DFT results

| Compound | System | Theory | Remark | Displacement threshold energy Ed for creating a stable defect of any kind [eV] | Ed (Frenkel defect, not necessarily of the primary knock-on atom) [eV] |
|---|---|---|---|---|---|
| silicon nitride | N primary knock-on atom (PKA), β-Si3N4, 182-atom supercell, T = 0 K, site not on a 3-fold axis, coordinated by 3 Si, initial velocity ≈3° from [10-10] and 74° from the vector to a bonded atom, N lying 4.2 Å along and 0.2 Å off the recoil line | r2SCAN molecular dynamics | not checked against measurements | 19.7 | 19.7 |